Q: What does DD-r2SCANH give for HgN4H8Cl2 (space group C2/m)?
A: The calculated smallest direct gap is 6.046 eV and the median energy of optical excitations is 12.87 eV.